DFT results

r2SCAN meta-GGA gives the Cu(111)/bcc Ta(110) CSL heterointerface containing Br (1 solute per 0.78 nm², 14:10 surface unit cell match, twist angle 10.2°, Ta strain 3.1% and -2.7%) (remark: not checked against measurements; an idealized interface, with no sites tried inside the Ta; the conductor would break within itself first) a surface segregation energy of the solute at the Ta fracture surface relative to a substitutional site in bulk Cu (negative = favorable) of -5.48 eV.